Formula; Case; Functional; Remark; Result
Pca2_1 Hf0.5Zr0.5O2 (001) slab in vacuum (6 cation layers); polar axis c, Hf and Zr in alternate planes, with 2 × (F⁻ added on the positive face and O replaced by F on the negative face) per 26 Å² cell, faces named by its polarization as cut; r²SCAN+rVV10; "not checked against measurements; the film left that phase as it relaxed, and what it became depends on the search; the k-mesh can miss a band edge"; "ionisation energy of the positively polarised face 7.64 eV; ionization potential (IP) of the negative polar face 7.64 eV; depth of the conduction band minimum below the vacuum level of the positive polar face 3.33 eV; electron affinity (EA) on the face with negative polarisation charge 3.33 eV; computed E_g (counting any surface states) 4.31 eV"
polar orthorhombic ZrO2 (No. 29) with 3.12% of the anions replaced by N and 1.56% of the O sites vacant to balance charge; Zr32O61N2 supercell, -2% biaxial strain in the (001) film plane, monodomain, long axis in direction 1 and fluorite-referenced polarization in direction 3; LDA; "not checked against measurements; functionals disagree widely"; e33 -0.81 C/m²
ZrO2 in the polar orthorhombic phase (space group Pca2_1, No. 29) with uncompensated V_O on 4.69% of O sites; zero stress, Zr32O61 supercell, single domain, axis 1 ∥ long axis, axis 3 ∥ P (fluorite reference); LDA; not checked against measurements; "C11 384 GPa; C22 362 GPa; C33 300 GPa; C23 117 GPa; C13 122 GPa; C12 166 GPa"
an O vacancy in amorphous InGaZnO4 of low density (5.53 g/cm³); 168-atom sample no. 2, Fermi level at the conduction band minimum, against ½O2; HSE06 (relaxed in HSE06); "a learned potential made the glass; not checked against measurements"; sum of the lowest formation energy and the long-range migration barrier, charge +2 4.17 eV
reaction Mo(CH2CHCH2)Cp(CO)2* → Mo(CH2CHCH)Cp(CO)2* + H* on Mo(110) precovered with 1.1 (Cp) per nm²; 1.75 nm² surface supercell; r²SCAN+rVV10//rev-vdW-DF2; "the same calculation in rev-vdW-DF2 missed its lab check on clean surfaces' barriers; it may split as it lands"; activation barrier relative to the adsorbed reactant 0.61 eV
gaseous Ru(acac)2(CO)2; acac: acetylacetonate; ωB97M-V//PBE0-D3(BJ); -; ground-state spin multiplicity (2S+1) 1
Co2(CO)8 adsorbed on bare Cu(111); coverage 1.14 per nm², intact; r²SCAN+rVV10; "this method missed its lab check; at best metastable, as a reacted form is lower in r2SCAN+rVV10"; binding energy to the surface (negative if bound) -1.67 eV
α-cristobalite SiO2(101) with OSiMe3 and OH coverages of 2.4 and 2.4 nm⁻²; "O atom (in C2HF3O2; bonded to C, and to Si of the surface) of reacted CF3COOH (turned into C3H4F3O2 (with CH3 from the slab, on Si)), coverage = 0.61/nm2"; PBEsol ΔSCF on r²SCAN+rVV10 geometries; "its lab check passed, but had no case like this; one of several forms of this termination; other products may be lower"; "E_B(O 1s) (adsorbate-free surface E_vac = 0, calibrated to one experimental line) 537.13 eV; oxygen 1s core-electron binding energy shift (ΔCEBE) from the same level in the substrate -0.10 eV"